Calculated properties

Crystal	Space group	Functional	Result
CoPd2NiSi4	Pm	HSE	density of states within about 0.2 eV of the Fermi level 0.166 states/eV per atom
TiNbC2	P4/mmm	GGA-PBEsol	density of states within about 0.2 eV of the Fermi level 0.319 states/eV per atom; mean Fermi velocity 6.428 10⁵ m/s